First-principles data

PBEsol on r2SCAN geometries gives interstitial Mo in amorphous ZrB2 (initially placed in the largest voids and relaxed, averaged over sites) (remark: not checked against measurements; a learned potential made the glass) an E_sol (ref. bulk Mo) of 0.15 eV.
RPBE on r2SCAN geometries predicts that Pt on N's site in Nb2N (P-31m) (the lowest of the inequivalent sites) (remark: not checked against measurements) has a dissolution energy of Pt with bulk Pt and N2 as reference states of 6.05 eV.
RPBE on rescaled r2SCAN geometries predicts that an interstitial N atom (N_i) in tantalum disilicide (P6_222) (energetically preferred site, N with 2 Si and 1 Ta neighbors, referenced to N2 gas) (remark: not checked against measurements) has an energy of solution ΔE_sol (ZPE not included) of 2.15 eV and an energy of dissolution (r2SCAN ZPVE included) of 2.19 eV.
HSE06 on r2SCAN geometries predicts that an extra Be atom in porous organosilicate glass (SiCOH) with two methyl groups to three Si (charge state q = +2, electron chemical potential at midgap, average over the cells' most stable sites) (remark: not checked against measurements; the glass is a bond-switching model) has an E_sol vs. isolated Be atom of -2.35 eV.
optB86b-vdW on r2SCAN geometries predicts that Hf on Al's site in Ti2AlN (P63/mmc) (remark: not checked against measurements) has a dissolution energy of Hf with elemental bulk Hf and Al as reference states of 1.22 eV.
PBEsol on rescaled r2SCAN geometries predicts that an interstitial F atom (F_i) in Ta4N5 (I4/m) (energetically preferred site, F with 6 N and 3 Ta neighbors, referenced to F2 gas) (remark: not checked against measurements) has an energy of solution ΔE_sol (ZPE not included) of 0.58 eV and an energy of dissolution (r2SCAN ZPVE included) of 0.62 eV.
PBEsol on r2SCAN geometries gives interstitial Zn in amorphous Ti38B25N37 (initially placed in the largest voids and relaxed, averaged over sites) (remark: not checked against measurements; a learned potential made the glass) an E_sol (ref. bulk Zn) of 0.99 eV.
RPBE on rescaled r2SCAN geometries predicts that an interstitial P atom (P_i) in tantalum mononitride (P-62m) (ground-state site, P source: PH3, by-product: H2) (remark: not checked against measurements; the small cell strains the interstitial, raising its energy) has an energy of solution ΔE_sol (ZPE not included) of 4.64 eV and an energy of dissolution (r2SCAN ZPVE included) of 4.51 eV.
PBEsol on r2SCAN geometries predicts that Mn substituting for Mo (Mn_Mo) in dimolybdenum carbide (Pbcn) (rich limits from the elemental reference phases or the onset of spontaneous vacancy formation, neglecting secondary compound phases) (remark: not checked against measurements) has a dissolution energy of Mn from bulk Mn (Mo-rich) of 0.60 eV and a dissolution energy of Mn from bulk Mn (C-rich) of 0.29 eV.
r2SCAN+rVV10 predicts that one triplet O2 molecule in a-SiOₓ (x = 1.75, Si40O70 model) (lowest-energy site in one cell, centered 3.19 Å from the nearest atom of the pristine glass, shortest O–O contact 3.10 Å) (remark: not checked against measurements; the glass is a bond-switching model; the search can miss sites where the gas takes an electron or reacts) has a solution energy (relative to the free gas, negative if bound) of -0.35 eV and a solution-energy zero-point correction ΔE_ZPE of 0.02 eV.
r²SCAN gives interstitial Sb in amorphous La2O3 (total cell charge 0, mean over cells of the lowest-energy site) (remark: not checked against measurements; a learned potential made the glass; the glass settled further in some cells) an E_sol (ref. bulk Sb) of 0.75 eV and an E_sol vs. isolated Sb atom of -1.79 eV.
PBEsol on r2SCAN geometries predicts that vanadium substituting for W in tungsten disilicide (I4/mmm) (rich limits from the elemental reference phases or the onset of spontaneous vacancy formation, neglecting secondary compound phases) (remark: not checked against measurements; may not be converged with the cell's size) has a dissolution energy of V from bulk V (W-rich) of -0.45 eV and a dissolution energy of V from bulk V (Si-rich) of -1.79 eV.
RPBE on r2SCAN geometries gives Ge substituting for Mo (Ge_Mo) in trimolybdenum silicide (Pm-3n) (rich limits from the elemental reference phases or the onset of spontaneous vacancy formation, neglecting secondary compound phases) (remark: not checked against measurements) a dissolution energy of Ge from bulk Ge (Mo-rich) of 1.97 eV and a dissolution energy of Ge from bulk Ge (Si-rich) of 1.57 eV.
PBE0-D3(BJ) on r2SCAN+rVV10 geometries predicts that one Ne atom in non-crystalline Y2Si2O7 (min.-energy site, 1 cell, d(center–nearest atom) = 2.57 Å in pristine glass, min. contact d(Ne···O) = 2.63 Å) (remark: not checked against measurements; a learned potential made the glass) has a solution energy (relative to the free gas, negative if bound) of 0.06 eV.
HSE06 on r2SCAN geometries gives one Fe interstitial in organosilicate glass (SiCOH) with one CH3 per Si (total cell charge 0, mean over cells of the lowest-energy site) (remark: not checked against measurements; the glass is a bond-switching model) an E_sol vs. isolated Fe atom of -0.81 eV.
PBEsol on rescaled r2SCAN geometries gives an interstitial F atom (F_i) in molybdenum phosphide (P-6m2) (lowest-energy site, F coordinated by 3 Mo and 6 P, F from HF with H2 as by-product) (remark: not checked against measurements) an energy of solution ΔE_sol (ZPE not included) of 3.93 eV and an energy of dissolution (r2SCAN ZPVE included) of 3.90 eV.
PBEsol on r2SCAN geometries predicts that an extra Rh atom in amorphous Na2Si2O5 (charge +3, Fermi level at mid-gap, mean over cells' lowest sites) (remark: not checked against measurements; a learned potential made the glass) has an E_sol (ref. bulk Rh) of 5.20 eV and an E_sol vs. isolated Rh atom of -1.47 eV.
RPBE on r2SCAN geometries gives Sn substituting for C (Sn_C) in tantalum hemicarbide (P-3m1) (remark: not checked against measurements) a Sn impurity formation energy, referenced to bulk Sn and diamond of 9.23 eV.
r2SCAN+rVV10 on r2SCAN geometries predicts that an extra Rh atom in amorphous TiO2 (charge +3, Fermi level at mid-gap, mean over cells' lowest sites) (remark: not checked against measurements; a learned potential made the glass) has an E_sol (ref. bulk Rh) of -0.69 eV and an E_sol vs. isolated Rh atom of -6.47 eV.
DD-PBE0 on r2SCAN geometries predicts that interstitial Rh in amorphous ZnSnO3 (charge state q = -1, electron chemical potential at midgap, average over the cells' most stable sites) (remark: not checked against measurements; a learned potential made the glass; charge or spin leaves the guest in some cells; an electronic state is unsure) has an E_sol vs. isolated Rh atom of -1.31 eV.
r²SCAN predicts that Pt substituting for N (Pt_N) in Nb4N3 (I4/mmm) (most favorable crystallographically distinct site) (remark: not checked against measurements) has a dissolution energy of Pt with bulk Pt and N2 as reference states of 6.60 eV.
RPBE on r2SCAN geometries predicts that K at a substitutional site (K_Ta) in tantalum metal (Im-3m) (remark: not checked against measurements; may not be converged with the cell's size) has a dissolution energy of K, referenced to bulk K of 6.29 eV.
r2SCAN+rVV10 on r2SCAN geometries predicts that an extra Mo atom in amorphous Y2O3 (charge +2, Fermi level at mid-gap, mean over cells' lowest sites) (remark: not checked against measurements; a learned potential made the glass; an electronic state is unsure; the glass settled further in some cells) has an E_sol (ref. bulk Mo) of 1.16 eV and an E_sol vs. isolated Mo atom of -4.82 eV.
PBE0-D3(BJ) on r2SCAN+rVV10 geometries predicts that one Kr atom in non-crystalline HfAl2O5 (min.-energy site, 1 cell, d(center–nearest atom) = 0.84 Å in pristine glass, min. contact d(Kr···O) = 2.70 Å) (remark: not checked against measurements; a learned potential made the glass; bonds of the glass change) has a solution energy (relative to the free gas, negative if bound) of 1.45 eV.
r²SCAN predicts that Na on Ta's site in Ta2N (P-31m) (rich limits set by the pure elements or spontaneous vacancies, ignoring other compounds) (remark: not checked against measurements) has a dissolution energy of Na from bulk Na (Ta-rich) of 2.32 eV and a dissolution energy of Na from bulk Na (N-rich) of 0.77 eV.
PBEsol on r2SCAN geometries gives interstitial Ag in RhSi (Pnma) (remark: not checked against measurements; it pushes an atom of Rh off its site) a dissolution energy of Ag, referenced to bulk Ag of 4.09 eV.
r2SCAN+rVV10 on rescaled r2SCAN geometries gives sulfur trapped by the aluminum vacancy in TiAlN2 (I4_1/amd) (CN = 2 (N) around S, one Ti moved to an Al site, incl. vacancy formation, μ(S) from H2S with H2 released, μ(Al) from pure Al) (remark: not checked against measurements) an energy of solution ΔE_sol (ZPE not included) of 6.18 eV and an energy of dissolution (r2SCAN ZPVE included) of 6.12 eV.
RPBE on r2SCAN geometries gives Be substituting for C (Be_C) in titanium monocarbide (Fm-3m) (remark: not checked against measurements) a Be impurity formation energy, referenced to bulk Be and diamond of 2.63 eV.
RPBE on rescaled r2SCAN geometries predicts that an interstitial Ar atom (Ar_i) in tungsten carbide (P-6m2) (energetically most favorable site, chemical potential taken from gaseous Ar) (remark: not checked against measurements; the small cell strains the interstitial, raising its energy) has an energy of solution ΔE_sol (ZPE not included) of 16.58 eV and an energy of dissolution (r2SCAN ZPVE included) of 16.65 eV.
RPBE on rescaled r2SCAN geometries gives interstitial C in W (Pm-3n) (most stable site, C next to 5 W, C taken from diamond) (remark: the same calculation in r2SCAN missed its lab check on heats of solution) an energy of solution ΔE_sol (ZPE not included) of 1.76 eV.
r²SCAN predicts that Mo substituting for Ni (Mo_Ni) in nickel disilicide (Fm-3m) (remark: not checked against measurements) has a dissolution energy of Mo with elemental bulk Mo and Ni as reference states of 1.57 eV.
r2SCAN+rVV10 gives one H2O molecule in non-crystalline GeSe2 (min.-energy site, 1 cell, d(center–nearest atom) = 3.08 Å in pristine glass, min. contact d(H···Se) = 2.54 Å) (remark: not checked against measurements; a learned potential made the glass) a solution energy (relative to the free gas, negative if bound) of -0.56 eV and a solution-energy zero-point correction ΔE_ZPE of 0.06 eV.